Calculated properties

rhombohedral Ti4Ru (R-3m) | HSE06 | calculated E_gap: 0.00 eV
BaAg2SiS4 (I-42m) | PBEsol | calculated E_gap: 0.89 eV; vs expt.: band gap 2.2 eV (tetragonal)
monoclinic Sc2SiGeO7 (Cm), (001) in-plane biaxial strain of -0.75% | HSE06 | calculated E_gap: 6.51 eV
monoclinic ordered Na0.5Li1.5SrS2 (Cm), lattice parameters set to NaLi3Sr2Se4 values | LDA | calculated E_gap: 3.11 eV
tetragonal AgCoSe2 (I-42d) | PBEsol+DMFT | calculated E_gap: 0.00 eV
orthorhombic In2Ga3AlAs6 (Pmm2) | HISS | calculated E_gap: 1.35 eV
hexagonal LiIO3 | RS-DDH | calculated E_gap: 6.07 eV; vs expt.: band gap 4.37 eV (298 K)
tetragonal TiGeTe (P4/nmm) | HSE06 | calculated E_gap: 0.00 eV
SrCaI2Br2 (P-1) | HSE12 | calculated E_gap: 4.62 eV
SnAu2InSb2 (P-4m2) | HSE06 | calculated E_gap: 0.00 eV
tetragonal AgBSe2 (I-42d) | HISS | calculated E_gap: 2.96 eV
tetragonal PbGeTe4 (I422), +1% (001) biaxial strain, out-of-plane dimension fixed | LDA | calculated E_gap: 0.00 eV
monoclinic ordered In0.5Ga0.5S0.5Se0.5 (C2/m) | evGW0@PBEsol | calculated E_gap: 1.96 eV
beta-Ga2O3, under uniaxial strain of -1.6% in the [100] direction | PBE0 | calculated E_gap: 4.86 eV; vs expt.: unstrained Ga2O3 (C2/m): band gap 4.8 eV (approximate)
orthorhombic TaW2Si6 (C222) | HISS | calculated E_gap: 0.00 eV
cubic TiVMoIr (F-43m) | HSE06 | calculated E_gap: 0.00 eV
L12 Au3Cu, (110) in-plane biaxial strain of -1% | LDA | calculated E_gap: 0.00 eV; vs expt.: unstrained Au3Cu (ordered L1_2, Pm-3m): band gap 0 eV (metallic, no gap)
In2GaAlP4 (Pm) | GW (G0W0 from HSE06) | calculated E_gap: 2.09 eV; vs expt.: Al0.25Ga0.25In0.5P (alloy, F-43m): band gap 2.25 eV (disordered alloy, at direct-indirect crossover composition)
wolframite-type ScTaO4 (P2/c), -1% uniaxial strain along [100] | revPBE0+SOC | calculated E_gap: 6.61 eV
NaGeSb (P63mc), -1% biaxial strain in the (0001) plane | evGW0@r2SCAN | calculated E_gap: 0.77 eV
rhombohedral Ta2TiNb3 (R-3m), lattice parameters set to Ta2Nb3V values | PBEsol | calculated E_gap: 0.00 eV
orthorhombic SnPb3STeSe2 (Pmm2), +2% axial strain along [100] at fixed cross-section | AM05 | calculated E_gap: 0.33 eV
Si3Ge7 (R3m), +1% biaxial strain in the (0001) plane | HSE06 | calculated E_gap: 0.93 eV
rhombohedral RbCa2O6I (R-3) | HSE06 | calculated E_gap: 4.52 eV
InGa2N2Sb (Cm) | SG4 | calculated E_gap: 0.00 eV
MgZn5CdSe7 (Cm) | LDA | calculated E_gap: 1.34 eV
Cd3Zn3S2Te4 (P3m1), +2.25% shear strain between [1-100] and [0001] | CAM-B3LYP | calculated E_gap: 3.38 eV
Mg2Cu2Al (Immm), on the lattice of Mg2Pd2Al | HSE06 | calculated E_gap: 0.00 eV
TaTiC2 (Pmmn) | PBEsol | calculated E_gap: 0.00 eV
tetragonal VRu (P4/nmm) | PBEsol+DMFT | calculated E_gap: 0.00 eV; vs expt.: VRu (CsCl type, Pm-3m): band gap 0 eV (a metal, no gap)
trigonal CrGa2S4 (P-3m1) | PBEsol | calculated E_gap: 0.00 eV
orthorhombic SrPdAuGe2 (F222) | HSE06 | calculated E_gap: 0.00 eV